Within r²SCAN, the (103) surface of Ba2SrCu3O7 [Pmmm] is found to have a surface energy of 0.87 J/m². Fe₃Ge(111) surface [Fm3̄m, no. 225] was studied in r²SCAN, where its surface energy equals 1.91 J/m². Within r²SCAN, Na₄CdOF₄(114) surface [I4/mmm, no. 139] is found to have a surface energy of 0.51 J/m². Ag₂ZnI₄(105) surface [I4̄, no. 82] was studied in r²SCAN, where its surface energy equals 0.16 J/m². Within r²SCAN, V₈WGe(110) surface [I4₁/a, no. 88] is found to have a surface energy of 2.63 J/m². Sc₂S₃(012) surface [Fddd, no. 70] was studied in r²SCAN+rVV10, where its surface energy equals 0.83 J/m². Within r²SCAN, W₃Si₄(001) surface [I4/mmm, no. 139] is found to have a surface energy of 2.61 J/m². TaNb₂(110) surface [I4/mmm, no. 139] was studied in r²SCAN, where its surface energy equals 2.31 J/m². Within r²SCAN, L21 Co₂HfAl(111) surface is found to have a surface energy of 2.71 J/m². Within r²SCAN+rVV10, Co₃Mn₄SiO₁₃(OH)₃(1̄11) surface [P1, no. 1] (remark: may be polar) is found to have a surface energy of 1.39 J/m². The (11-2) surface of NaCdInBi2 [P2/m] was studied in r²SCAN+rVV10, where its surface energy equals 0.39 J/m². MgAl₂SiN₄(110) surface [Pmn2₁, no. 31] was studied in r²SCAN+rVV10, where its surface energy equals 2.33 J/m².